Formula & System & Method & Remark & Result \\
\hline
P penetration into Rh(100) & areal density 1.7 P nm⁻², inward hop from the lowest-energy on-surface site to the lowest-energy site between 2.15 and 4.3 Å deep & rev-vdW-DF2 & not checked against measurements; the saddle leads to a state with a displaced host atom & overall barrier (without zero-point energy) 3.65 eV; zero-point correction to the barrier 0.01 eV; rate prefactor (300 °C) 3.1e+12 s⁻¹ \\
GaF3(01-12) at its fivefold site & ligand transfer F* + HI → I* + HF, which hands I to a top Ga atom (originally bonded to 5 F), 2.01 nm² cell & HSE06-D3(BJ)//r2SCAN+rVV10 & r2SCAN+rVV10 missed its lab check on barriers; a barrierless path may exist; a lower path may exist; the product has a lower form; the saddle may be that of another motion & overall barrier (largest rise from any state to a later one, desorption included) 1.33 eV \\
F diffusion into the Al-terminated NiAl(100) surface & adsorbed fluorine at 10.6 atoms per nm² (7 per cell), only the most loosely bound atom leaving the adlayer, from its most favorable surface site to its most favorable site at most 2.15 Å below the surface & r2SCAN+rVV10 on rescaled rev-vdW-DF2 geometries & not checked against measurements; metastable, as a structure with a displaced host atom lies lower; a lower minimum on the outer side makes the barrier from there higher; the saddle leads to a state with a displaced host atom & overall barrier (without zero-point energy) 2.14 eV \\
inward diffusion of O at the Mo/Si-terminated tetragonal MoSi2(110) surface & the most weakly bound atom of an adsorbed layer of 5.6 O atoms/nm² (3 per cell), with the others left on the surface, from its most stable site up to 2.15 Å deep to that 2.15 to 4.3 Å deep & rev-vdW-DF2 & not checked against measurements; metastable, as a structure with another adatom moved lies lower & overall barrier (without zero-point energy) 2.82 eV; zero-point correction to the barrier -0.03 eV; rate prefactor (300 °C) 7.7e+12 s⁻¹ \\
otherwise H-covered Si(001)-2×1 & reaction GeCl3* + H* → GeCl2* + HCl(g) (elimination from an adsorbed fragment; the group's Cl leaves with the other site's H) at neighbouring atoms of two dimers in one row (Ge-GeCl3 and Ge-H), 2.36 nm² cell & rev-vdW-DF2//r2SCAN+rVV10 & not checked against measurements; the path ends above the lowest product, and the step's own rise may be far lower; the path's product lies well above the lowest & overall barrier (largest rise from any state to a later one, desorption included) 2.07 eV \\
inward diffusion of B at the Si/Ti-terminated Ti5Si3(0001) surface & 2.1 B atoms/nm², from its most stable site on the surface to that up to 2.15 Å deep & BEEF-vdW on rescaled rev-vdW-DF2 geometries & not checked against measurements & overall barrier (without zero-point energy) 0.28 eV \\
H migration (outward) at ZrSi$_2$(021) (Si termination) & c < a < b setting, H coverage 1.6 nm⁻², lowest-energy subsurface site (depth ≤ 2.58 Å) → lowest-energy surface site & BEEF-vdW on rescaled rev-vdW-DF2 geometries & not checked against measurements & overall barrier (without zero-point energy) 0.01 eV \\
H-covered Ge(111) & reaction CH3(g) + H* → CH4(g) (abstraction by a radical) at a surface Ge atom, 1.25 nm² cell & rev-vdW-DF2//r2SCAN+rVV10 & r2SCAN+rVV10 missed its lab check on barriers; its electronic state is in doubt; no saddle was found & overall barrier (largest rise from any state to a later one, desorption included) 0.09 eV \\
(100) LiF surface & ligand transfer F* + Si(CH3)3(OCH3) → OCH3* + SiF(CH3)3, which hands OCH3 to a top Li atom (originally bonded to 5 F), in-plane supercell area: 1.18 nm2 & HSE06-D3(BJ)//r2SCAN+rVV10 & r2SCAN+rVV10 missed its lab check on barriers; a lower path may exist; a surface atom is also pulled from its site; the product has a lower form & overall barrier (largest rise from any state to a later one, desorption included) 3.22 eV \\
hydroxylated β-Ga$_2$O$_3$(010) with surface densities of 5.8 nm⁻² terminal OH and 5.8 nm⁻² bridging OH & etch step *Ga + *OH + HBr(g) → *Ga-Br + H2O(g) (HBr turning OH into H2O), lateral cell size: 1.37 nm² & r2SCAN+rVV10 & not checked against measurements; a barrierless path may exist; a better way to the gas may need less; a higher saddle may lie on the way; the saddle covers only a later part of the step & overall barrier (largest rise from any state to a later one, desorption included) 1.41 eV \\
hydroxylated α-Al$_2$O$_3$(0001) (15.3 bridging OH nm⁻²) & reaction OH* + N2H4 → NHNH2* + H2O (surface group's replacement), computational cell spanning 1.37 nm^2 & HSE06-D3(BJ)//r2SCAN+rVV10 & not checked against measurements; a higher saddle may lie on the way; the path ends above the lowest product, and the step's own rise may be far lower; the product isn't quite the equation's & overall barrier (largest rise from any state to a later one, desorption included) 3.56 eV \\
β-Si$_3$N$_4$(0001) (F: 6.0 nm⁻², NH: 6.0 nm⁻²) & etch step (*N)2(*NH)SiF + HF(g) + NH3(g) → (*N)(*NH)SiF2 + *NH + NH3(g) (HF breaking the Si-N back bond (to *N), with NH3 as the proton's relay), lateral cell size: 1.50 nm² & rev-vdW-DF2//r2SCAN+rVV10 & r2SCAN+rVV10 missed its lab check on barriers; a better way to the gas may need less & overall barrier (largest rise from any state to a later one, desorption included) 1.39 eV \\
hydroxylated bixbyite In$_2$O$_3$(111) with 3.4 bridging OH/nm² & reaction OH* + AcOH → OAc* + H2O (surface group's replacement), 1.78 nm² simulation cell & HSE06-D3(BJ)//r2SCAN+rVV10 & not checked against measurements; no saddle was found; the barrier from the intact adsorbed state is unknown; the product isn't quite the equation's & overall barrier (largest rise from any state to a later one, desorption included) 0.69 eV \\
ZrF$_4$ (β polymorph), (100) surface & ligand transfer F* + AlCl(CH3)2 → Cl* + AlF(CH3)2, which hands Cl to a top Zr atom (originally bonded to 6 F), in-plane supercell area: 1.54 nm2 & r2SCAN+rVV10 & this method missed its lab check on barriers; a higher saddle may lie on the way; a lower path may exist; a more strongly bound state lies off this path & overall barrier (largest rise from any state to a later one, desorption included) 1.82 eV \\
hydroxylated rutile-SnO$_2$(110) carrying 4.7 terminal OH nm⁻² and 4.7 bridging OH nm⁻² & reaction O-H* + TiCl4 → O-TiCl3* + HCl (first ligand exchange), 1.29 nm² simulation cell & r2SCAN+rVV10 & this method missed its lab check on barriers; includes a rearrangement after desorption; sensitive to the slab's thickness; the saddle may be that of another motion & overall barrier (largest rise from any state to a later one, desorption included) 0.92 eV \\
inward diffusion of H at the Cu(100) surface & the most weakly bound atom of an adsorbed layer of 15.4 H atoms/nm² (9 per cell), with the others left on the surface, from its most stable site on the surface to that up to 2.15 Å deep & BEEF-vdW on rescaled rev-vdW-DF2 geometries & not checked against measurements; a lower minimum on the outer side makes the barrier from there higher; the saddle leads to a state with another adatom moved & overall barrier (without zero-point energy) 0.11 eV \\